Calculated properties

When AuAlO2 (R-3m) (temperature: 300) is calculated with Boltzmann equation in r2SCAN, the average κ_L at 300 K (BTE, r2SCAN) is 38.84 W/m·K, the smallest principal value of the lattice thermal conductivity tensor at 300 K from the Boltzmann transport equation with r²SCAN is 35.34 W/m·K, the ratio of largest to smallest principal lattice thermal conductivity at 300 K from the phonon Boltzmann equation at the r²SCAN level is 1.15, the mean phonon Γ/ω at 300 K (r2SCAN BTE) is 0.79 % and the relative coherence contribution to the lattice thermal conductivity at 300 K (BTE, r2SCAN) is 0.39 %.
When AlAsO₄ (Cmmm) (temperature: 300) is calculated with Boltzmann equation in r2SCAN, the average κ_L at 300 K (BTE, r2SCAN) is 49.52 W/m·K, the smallest principal value of the lattice thermal conductivity tensor at 300 K from the Boltzmann transport equation with r²SCAN is 27.01 W/m·K, the ratio of largest to smallest principal lattice thermal conductivity at 300 K from the phonon Boltzmann equation at the r²SCAN level is 2.52, the mean phonon Γ/ω at 300 K (r2SCAN BTE) is 0.79 % and the relative coherence contribution to the lattice thermal conductivity at 300 K (BTE, r2SCAN) is 0.69 %.
When CaLa₂CeN₄ (C2/m) (temperature: 300) is calculated with Boltzmann equation in r2SCAN, the average κ_L at 300 K (BTE, r2SCAN) is 2.36 W/m·K, the smallest principal value of the lattice thermal conductivity tensor at 300 K from the Boltzmann transport equation with r²SCAN is 1.99 W/m·K, the ratio of largest to smallest principal lattice thermal conductivity at 300 K from the phonon Boltzmann equation at the r²SCAN level is 1.47, the mean phonon Γ/ω at 300 K (r2SCAN BTE) is 6.51 % and the relative coherence contribution to the lattice thermal conductivity at 300 K (BTE, r2SCAN) is 20.72 %.
When MnIrSi₃ (Pbcn) (temperature: 300) is calculated with Boltzmann equation in r2SCAN, the average κ_L at 300 K (BTE, r2SCAN) is 4.32 W/m·K, the smallest principal value of the lattice thermal conductivity tensor at 300 K from the Boltzmann transport equation with r²SCAN is 3.74 W/m·K, the ratio of largest to smallest principal lattice thermal conductivity at 300 K from the phonon Boltzmann equation at the r²SCAN level is 1.45, the mean phonon Γ/ω at 300 K (r2SCAN BTE) is 1.70 % and the relative coherence contribution to the lattice thermal conductivity at 300 K (BTE, r2SCAN) is 10.00 %.